DFT results

1. Ga2Te3 (P61): r2SCAN+rVV10 total magnetic moment per atom 0.00 μ_B/atom
2. Pt8Ag14F (No. 166): r2SCAN ΔHf -0.16 eV per atom
3. Li3CdAsSe (No. 166): r2SCAN+rVV10 G-modulus 29 GPa, elastic modulus (E) 71 GPa
4. Ge4TeSe3 (No. 156): HSE06 computed minimum direct energy gap 0.39 eV, computed band gap with SOC 0.25 eV
5. TlTiTe2(10-10) surface (No. 164): r2SCAN work function 4.31 eV
6. Ti6C2O (P42/mnm): r2SCAN mass density 4.73 g/cm^3, decomposition energy (negative if stable) 4 meV atom⁻¹, cohesive energy 6.31 eV per atom, Fermi-level density of states 0.50 per eV per atom
7. Hf5Ta2TlPbB10 (No. 156): r2SCAN G-modulus 102 GPa, elastic modulus (E) 248 GPa
8. Na4Al3Ge3O12(OH) (No. 161): derived from HSE06, and from the study of self-trapping (r2SCAN, with the carrier's self-interaction removed), with any spin-orbit correction computed band gap (including any spin-orbit correction) minus the self-trapped hole level depth 2.14 eV